DFT results

Crystal, Space group, System, Theory, Result
Sc5Al2N7, "R-3m, No. 166", "+1.5% biaxial strain in the (0001) plane, other dimensions held", PBEsol, "calculated direct gap Eg,dir 1.308 eV"
Rh3Cd2Sb, "P-3m1, No. 164", -, r2SCAN+D3(BJ)-ATM+SOC, density of states N(E) averaged over approximately EF ± 0.2 eV 0.613 states/eV per atom